DFT results

crystal	case	theory	remark	result
Rh(111) (clean surface)	surface Rh atom (bonded to 9 Rh, and to N of the adsorbate; 0.2 Å above the adsorbate-free surface's top heavy atom) beside intact adsorbed SiMe3(NMe2), surface concentration Γ = 1.01 nm⁻²	r2SCAN on r2SCAN+rVV10 geometries	-	Rh Bader charge (ground state) 0.09 e; atoms-in-molecules (AIM) charge on Rh with the core vacancy present and its charge counted -0.03 e
an extra Rh atom in amorphous MoN	relaxed from the largest voids, mean over sites	r²SCAN	a learned potential made the glass	net atomic charge of Rh at its resting site from Bader analysis -0.03 e; Bader volume of Rh at rest 15.5 Å3; μ(Rh) at the equilibrium site 0.0 μB; separation of the rhodium atom from its closest neighbor in the relaxed state 2.06 angstrom
one Rh atom on suspended graphene with a C mono-vacancy under 2% tensile biaxial strain	at the relaxed adatom position	r2SCAN+rVV10	-	electrons lost by Rh according to Bader charge analysis 0.46 e; Hirshfeld magnetic moment of Rh 0.30 μB; total magnetisation 1 μB; shortest Rh-C distance 1.88 angstrom
isolated Rh atom on free-standing monolayer 1H-MoS₂ stretched biaxially by 2%, with two closest-spaced S vacancies on opposite faces	at the relaxed adatom position	r2SCAN+rVV10	-	electrons lost by Rh according to Bader charge analysis -0.17 e; Hirshfeld magnetic moment of Rh 0.79 μB; total magnetisation 1 μB; shortest Rh-Mo distance 2.55 angstrom